DFT results

Calculations on CsF4NW (space group P4cc, #103) with DFT-r2SCAN yield an enthalpy of formation of -2.50 eV/atom.
Calculations on Cl9Mo2Na3 (space group R32, #155) with DFT-PBE yield a ρ of 2.58 g/cm^3, an energy above the convex hull of competing phases of 24 meV per atom and a cohesive energy (E_coh) of 3.36 eV/atom.
Calculations on RbVCl3 (space group P63/mmc) with r²SCAN+rVV10 yield a bulk modulus B0 of 24 GPa.
Calculations on α-Br3Ti with r²SCAN+rVV10 yield a max. atomic moment of 0.81 μB and a saturation magnetic polarisation Js of 0.00 T.